Simulation summary

PW6B95-D3(BJ)//ωB97X-D3(BJ) predicts that an intermediate in the gas-phase oxidative addition of N2H4 to Pt(CH3)2 to give Pt(CH3)2(NH2)2 (S = 0, new bonds formed and old bonds not yet broken) (remark: not checked against measurements) has a relative enthalpy at 298 K (vs. separated reactants) of -65.9 kJ mol⁻¹.
ωB97M-V//ωB97X-D3(BJ) predicts that the reactant complex of the gas-phase ligand exchange Ru(C2H5)Cp(CO)2 + AlH3 → RuHCp(CO)2 + AlH2(C2H5) (singlet state) (remark: not checked against measurements) has a relative enthalpy at 298 K (vs. separated reactants) of -34.6 kJ mol⁻¹.
r2SCAN-D4//ωB97X-D3(BJ) predicts that the reactant complex of the gas-phase ligand exchange WH2Cp2 + Zn(C2H5)2 → WH(C2H5)Cp2 + ZnH(C2H5) (singlet state) (remark: not checked against measurements) has a relative enthalpy at 298 K (vs. separated reactants) of -42.1 kJ mol⁻¹.
r2SCAN-D4//ωB97X-D3(BJ) gives the post-reactive complex for GaF3 + AlCl3 → GaClF2 + AlCl2F (ligand exchange, gas phase) (singlet state) (remark: not checked against measurements) a relative enthalpy at 298 K (vs. separated reactants) of -245.1 kJ mol⁻¹.
PBE0-D3(BJ)//ωB97X-D3(BJ) gives the reactant complex of the gas-phase abstraction BCl3 + SiH3 → BCl2 + SiH3Cl (doublet) (remark: not checked against measurements) a relative enthalpy at 298 K (vs. separated reactants) of -36.1 kJ mol⁻¹.
r2SCAN-D4//ωB97X-D3(BJ) predicts that the initial complex formed between PtCl2(CO)2 and H2O in the gas phase before the oxidative-addition step that yields PtH(OH)Cl2(CO)2 (singlet state) (remark: not checked against measurements) has a relative enthalpy at 298 K (vs. separated reactants) of -20.1 kJ mol⁻¹.
PW6B95-D3(BJ)//ωB97X-D3(BJ) gives the product complex of the gas-phase ligand exchange Rh(cod)Cp + AlH3 → RhH(cod) + AlH2Cp (singlet; cod: 1,5-cyclooctadiene) (remark: not checked against measurements) a relative enthalpy at 298 K (vs. separated reactants) of -93.6 kJ mol⁻¹.
PW6B95-D3(BJ)//ωB97X-D3(BJ) gives an intermediate minimum on the potential energy surface for the gas-phase ligand exchange In(CH3)3 + BH3 → InH(CH3)2 + BH2CH3 (S = 0, new bonds formed and old bonds not yet broken) (remark: not checked against measurements) a relative enthalpy at 298 K (vs. separated reactants) of -124.3 kJ mol⁻¹.
r2SCAN-D4//ωB97X-D3(BJ) (ωB97X-V for some structures) predicts that the product complex of the gas-phase ligand exchange MoOF4 + AlI3 → MoOF3I + AlFI2 (singlet) (remark: not checked against measurements) has a relative enthalpy at 298 K (vs. separated reactants) of -135.1 kJ mol⁻¹.
ωB97M-V//ωB97X-D3(BJ) gives the initial complex formed between Co(CO)3 and HCl in the gas phase before the oxidative-addition step that yields CoHCl(CO)3 (total electron spin 1/2) (remark: not checked against measurements) a relative enthalpy at 298 K (vs. separated reactants) of -10.8 kJ mol⁻¹.
ωB97M-V//ωB97X-D3(BJ) gives an intermediate of the gas-phase silylation WH2Cp2 + SiH4 → WH2(SiH3)Cp + CpH (singlet, containing the reactant's W–C bond and the product's W–Si bond but no other reacting bond) (remark: not checked against measurements; strong spin-orbit coupling is left out) a relative enthalpy at 298 K (vs. separated reactants) of 93.0 kJ mol⁻¹.
ωB97M-V//ωB97X-D3(BJ) gives the product complex of the gas-phase ligand exchange Rh(hfac)(CO)2 + Al(CH3)3 → Rh(CH3)(CO)2 + Al(hfac)(CH3)2 (singlet; hfac: hexafluoroacetylacetonate) (remark: not checked against measurements) a relative enthalpy at 298 K (vs. separated reactants) of -158.4 kJ mol⁻¹.
PW6B95-D3(BJ)//ωB97X-D3(BJ) predicts that the post-reactive complex for NbF5 + Al(CH3)3 → Nb(CH3)F4 + Al(CH3)2F (ligand exchange, gas phase) (singlet state) (remark: not checked against measurements) has a relative enthalpy at 298 K (vs. separated reactants) of -167.0 kJ mol⁻¹.
PBE0-D3(BJ)//ωB97X-D3(BJ) predicts that the product complex of the gas-phase reaction Si(OCH3)3(CH2CH2CH3) + Si(NH2)4 → Si(NH2)3(NHSi(OCH3)2(CH2CH2CH3)) + CH3OH (singlet; second reactant: a molecular model of an amino group; surface modeled: silicon nitride) (remark: not checked against measurements) has a relative enthalpy at 298 K (vs. separated reactants) of -10.3 kJ mol⁻¹.
PW6B95-D3(BJ)//ωB97X-D3(BJ) predicts that the product complex of the gas-phase ligand exchange RhCp(CO)2 + AlH3 → RhH(CO)2 + AlH2Cp (singlet state) (remark: not checked against measurements) has a relative enthalpy at 298 K (vs. separated reactants) of -103.1 kJ mol⁻¹.
r2SCAN-D4//ωB97X-D3(BJ) predicts that the product complex of the gas-phase reaction Si(CH3)2(N(CH3)2)2 + SiH(OSiH3)3 → SiH(CH3)2(N(CH3)2) + Si(OSiH3)3(N(CH3)2) (singlet; second reactant: a molecular model of a hydride; surface modeled: silica) (remark: not checked against measurements) has a relative enthalpy at 298 K (vs. separated reactants) of -33.2 kJ mol⁻¹.
ωB97M-V//ωB97X-D3(BJ) gives the post-reactive complex for Ga(C2H5)3 + BH3 → GaH(C2H5)2 + BH2CH2CH3 (ligand exchange, gas phase) (singlet state) (remark: not checked against measurements) a relative enthalpy at 298 K (vs. separated reactants) of -147.9 kJ mol⁻¹.
PBE0-D3(BJ)//ωB97X-D3(BJ) predicts that the prereactive complex for MoO2Br2(g) + SiH(NH2)3(g) → MoH(O)(OSi(NH2)3)Br2(g) (singlet; second reactant: a molecular model of a hydride on nitride; surface modeled: silicon nitride) (remark: not checked against measurements) has a relative enthalpy at 298 K (vs. separated reactants) of -67.5 kJ mol⁻¹.
PBE0-D3(BJ)//ωB97X-D3(BJ) gives the reactant complex of the gas-phase oxidative addition Ru(tmm)(CO)2 + NH3 → RuH(NH2)(tmm)(CO)2 (singlet; tmm: trimethylenemethane) (remark: not checked against measurements) a relative enthalpy at 298 K (vs. separated reactants) of -119.6 kJ mol⁻¹.
PBE0-D3(BJ)//ωB97X-D3(BJ) predicts that the initial complex formed between Ru(CO)4 and HI in the gas phase before the oxidative-addition step that yields RuHI(CO)4 (singlet state) (remark: not checked against measurements) has a relative enthalpy at 298 K (vs. separated reactants) of -54.1 kJ mol⁻¹.
PW6B95-D3(BJ)//ωB97X-D3(BJ) predicts that the reactant complex of the gas-phase protolysis TaCl5 + CH3OH → Ta(CH3O)Cl4 + HCl (singlet) (remark: not checked against measurements) has a relative enthalpy at 298 K (vs. separated reactants) of -83.3 kJ mol⁻¹.
PBE0-D3(BJ)//ωB97X-D3(BJ) gives an intermediate minimum on the potential energy surface for the gas-phase ligand exchange MoI4 + AlCl3 → MoClI3 + AlCl2I (S = 1, with both the original and the newly formed bonds) (remark: not checked against measurements) a relative enthalpy at 298 K (vs. separated reactants) of -73.9 kJ mol⁻¹.
PBE0-D3(BJ)//ωB97X-D3(BJ) predicts that the post-reactive complex for AlF3 + SiH2Cl2 → AlClF2 + SiH2ClF (ligand exchange, gas phase) (singlet state) (remark: not checked against measurements) has a relative enthalpy at 298 K (vs. separated reactants) of -84.8 kJ mol⁻¹.
PBE0-D3(BJ)//ωB97X-D3(BJ) predicts that the initial complex formed between Ni(PF3)3 and Si2H6 in the gas phase before the oxidative-addition step that yields Ni(SiH3)2(PF3)3 (singlet state) (remark: not checked against measurements) has a relative enthalpy at 298 K (vs. separated reactants) of -80.4 kJ mol⁻¹.